Calculated properties

PET-MAD-S 1.6 (machine-learned potential) predicts that the (010) surface plane of CdHg2SeTe2 (space group Cmc2_1) (slab thickness = 11.7 Å) has a γ_surf of 0.21 J/m2.
rev-vdW-DF2 gives a sheet of Ga2SeS (space group R3m) (1 layer) an enthalpy of formation of -0.60 eV per atom.
HISS predicts that the (010) surface plane of SrCuMnSe3 (space group P2_1/m) (slab thickness = 3.9 Å) has a magnetic moment per atom of 0.67 μ_B/atom.
r2SCAN meta-GGA gives a neutral vacant Ti site (Va_Ti) in HfTi3Ni4Si4 (space group P-43m) (24-atom cell, chemical potentials of the pure elements) an energy of formation of 5.25 eV.
DFT (PBEsol) gives Au on the Rh site (Au_Rh) (site 2 of 2) in RhSi2 (space group C2/m) (1/12 substitution) a substitution energy E_sub of 1.79 eV.
r2SCAN meta-GGA predicts that P on the C site (P_C) (next to 3 Mo and 3 Zr) in Zr2TiMoC4 (space group R3m) (1/16 substitution) (remark: doubtful: the cell, or its vacuum, may be too small for this result) has an average nearest-neighbor distance at the 6-coordinate dopant site of 2.474 angstrom.
DFT (PBEsol) gives a (10-10) film of AuPd2InSn2 (about 12 Å thick (on the ordered crystal's own axes), with Pb for the outermost Sn) (remark: doubtful: the cells may differ in a second way, such as a distortion that only some of them made, so their differences needn't come from the stated change) a density of electronic states g(E) within roughly 0.2 eV on either side of the Fermi level of 0.333 states/eV per atom.
r2SCAN+SOC gives the (311) surface plane of IrSn2 (space group Fm-3m) (slab thickness = 5.7 Å) a vacuum work function of 4.59 eV.
HSE06 hybrid DFT gives a neutral vacant Mn site (Va_Mn) in MnRh5Cu2 (space group I4/mmm) (cell size N_atoms = 32) a density of electronic states g(E) within roughly 0.4 eV on either side of the Fermi level of 0.737 states/eV per atom, a spin polarization near the Fermi level of 26.26 %, a total spin moment ms of the cell of 7.269 μ_B and a largest atomic spin magnetic moment of 4.216 μ_B.
DFT (PBEsol) gives a neutral O interstitial (O_i) in Sr2ScRuO6 (space group R-3) (cell size N_atoms = 30) (remark: not the ground state; doubtful: the moment doesn't fit the electron count, so bands are partly filled on this k-mesh) a density of electronic states g(E) within roughly 0.4 eV on either side of the Fermi level of 0.247 states/eV per atom, a spin polarization near the Fermi level of 32.21 %, a total spin moment ms of the cell of 8.637 μ_B and a largest atomic spin magnetic moment of 1.524 μ_B.
DFT (PBEsol) gives CaMg5Sn6 (space group C2/m) a lowest zone-center optical phonon frequency (negative if imaginary) of 37.19 1/cm.
LC-ωPBE+SOC predicts that Hf2Ti2S5Se3 (space group Pm) has a computed widest gap in the density of states around EF of 4.830 eV and a computed electronic gap between occupied and empty levels of 4.830 eV.
r2SCAN+rVV10+SOC gives neutral antisite Te on the Se sublattice (Te_Se) in Pb2SeTe (space group Pmmn) (32-atom cell, chemical potentials of the pure elements) (remark: doubtful: it includes the strain energy of another functional's geometry) an energy of formation of 0.30 eV.
SCAN+rVV10 gives a neutral vacant As site (Va_As) (site 7 of 7) in Ga4Al4As7Sb (space group Cm) (32-atom cell, chemical potentials of the pure elements) (remark: doubtful: it includes the strain energy of another functional's geometry) an energy of formation of 3.86 eV.
BLYP predicts that Ni4Au3In3 (space group P2/m) has a density of electronic states g(E) within roughly 0.4 eV on either side of the Fermi level of 0.620 states/eV per atom.
HSE06 hybrid DFT predicts that the (110) surface plane of Zn2OS (space group I-42d) (slab thickness = 7.0 Å) has a computed minimum direct band gap of 2.987 eV.